formula  space group  case  method  remark  result
(101)-oriented α-cristobalite SiO2 with a single-silanol surface concentration of 4.9 × 10¹⁴ cm⁻²  -  surface O atom (bonded to Si, and to Mo of the adsorbate; 0.3 Å below the adsorbate-free surface's top heavy atom) beside the adsorbed product of the step O-Mo(NtBu)2(NMe2)* → O-MoH(NtBu)2* + MeN=CH2 (earlier: Mo(NtBu)2(NMe2)2 binds at O-H and loses NMe2 as HNMe2), θ = 0.61 nm⁻²  r²SCAN+rVV10  the product may have lower forms  bond length O-Si 1.60 Å; bond length O-Mo (to the adsorbate) 1.94 Å
amorphous InGaZnO4 (cooled at 3 K/ps)  -  O atom (bonded to 1 In and 2 Zn; 3.18 Å from the defect) at interstitial H (charge -1; as H on metal; nearest metals Zn at 1.7 Å, Ga at 1.8 Å, Ga at 3.0 Å, Zn at 3.3 Å and Ga at 3.3 Å)  LAK on r²SCAN geometries  such values missed their lab check; a learned potential made the glass; usually not the lowest form at this charge; includes a lasting rearrangement of the glass  quadrupole coupling C_Q of ¹⁷O 3.55 MHz
two-atom system of uncharged N and Os in free space  -  lowest-lying state found, measured from the free-atom dissociation limit  scalar-relativistic LDA  not checked against measurements; lacks spin-orbit coupling, which matters here  interaction energy (0.8 Å apart) 129.8 eV; interaction energy (0.9 Å apart) 69.84 eV; interaction energy (1 Å apart) 35.79 eV; interaction energy (1.1 Å apart) 16.00 eV; interaction energy (1.2 Å apart) 4.397 eV; interaction energy (1.3 Å apart) -2.231 eV
theta-TaN  P-6m2  O on N's site  DFT (PBEsol)  not checked against measurements  relaxation volume 0.3 Å³; slope of the formation energy with tensile biaxial strain in the (001) plane 17 meV/%; slope of the formation energy with tensile strain under uniaxial stress along [100] 6 meV/%
amorphous In2O3 (a-In2O3)  -  O atom (bonded to 4 In; 2.76 Å from the defect) at an O vacancy holding one H (charge +1; as H on metal; the missing O was bonded to 3 In; nearest metals In at 2.0 Å, In at 2.2 Å, In at 2.5 Å, In at 3.2 Å and In at 3.7 Å)  DFT (r2SCAN)  such values missed their lab check; a learned potential made the glass  quadrupole coupling C_Q of ¹⁷O -3.40 MHz; field-gradient asymmetry η 0.58
clean (100) surface of tungsten  -  one impact of a neutral 15 eV He atom, normal incidence, impact parameters 0.70 Å to top-layer W and 1.64 Å to W at depth 1.5 Å, slab at 0 K, depth measured from the topmost host atom, positive inward  r²SCAN molecular dynamics  one trajectory, not a mean  kinetic energy of the slab (at 13.9 fs) 0.57 eV; kinetic energy of the slab (at 16.6 fs) 0.59 eV; kinetic energy of the slab (at 24.4 fs) 0.55 eV; kinetic energy of the slab (at 32 fs) 0.46 eV; kinetic energy of the slab (at 39.5 fs) 0.35 eV; kinetic energy of the slab (at 46.9 fs) 0.26 eV
gaseous TiCl(NH2)3  -  name: triamidochlorotitanium  binary-encounter-Bethe (BEB) theory on Hartree-Fock orbitals with an ωB97M-V threshold  not checked against measurements; Hartree-Fock's electronic state may differ from DFT's  electron-impact ionization rate coefficient (Maxwellian electrons, kT = 2 eV) 3.1e-16 m³/s; electron-impact ionization rate coefficient (Maxwellian electrons, kT = 3 eV) 2.7e-15 m³/s; electron-impact ionization rate coefficient (Maxwellian electrons, kT = 5 eV) 1.8e-14 m³/s; electron-impact ionization rate coefficient (Maxwellian electrons, kT = 10 eV) 9.6e-14 m³/s
o-hafnium oxide  Pca21  carbon-for-oxygen substitution, 4a site with 4 Hf and 3 O neighbours averaging 2.33 Å, best-case growth for this defect, Δμ_C = 0 eV and Δμ_O = -4.59 eV referenced to the elemental phases  r²SCAN with HSE06 band edges  an unsure finite-size correction; not checked against measurements  formation energy with Fermi level at valence band top (charge +6) -10.46 eV; formation energy with Fermi level at valence band top (charge +5) -7.82 eV
acetic acid adsorbed on a free monolayer of WSe2  -  intact molecule, surface coverage 0.66 nm^-2  r²SCAN+rVV10  -  deformation energy of the surface 0.00 eV; deformation energy of the adsorbate 0.00 eV; interaction energy of the deformed adsorbate and surface -0.31 eV; nonlocal dispersion term of the adsorption energy -0.21 eV
dissociation of adsorbed MoO(OH)Cl into adsorbed MoO(OH) and Cl on Mo/N-terminated β-Mo2N(001)  -  -  harmonic transition-state theory on r²SCAN+rVV10//rev-vdW-DF2  the same calculation in rev-vdW-DF2 missed its lab check on barriers  log10 of the forward rate constant in s⁻¹ (200 °C) 10.2; log10 of the forward rate constant in s⁻¹ (300 °C) 10.6; log10 of the forward rate constant in s⁻¹ (400 °C) 10.9; log10 of the backward rate constant in s⁻¹ (300 °C, per site at unit coverages) 8.5
a-Si3N4 slab terminated by NH2 (4.3 nm⁻²) and NH (4.3 nm⁻²)  -  (tert-butyl)phosphine adsorbed, 1.16 nm² periodic slab model  rev-vdW-DF2//r²SCAN+rVV10  not checked against measurements; one patch of a glass that a learned potential made; the slab has a lower form  molecular adsorption energy (negative if bound) -0.47 eV
Ge-Ge scission by OH⁻(aq) (Ge model cluster: GeF3-GeH3)  -  with 3 extra explicit water molecules and 1 M etchant, via an associative route  ωB97M-V/SMD//B3LYP-D4  this method missed its lab check; no saddle was found, so a constrained structure stands in for it  electronic energy of the first transition state relative to the separated reactants (Ge-O forms and H transfer) -24.6 kJ/mol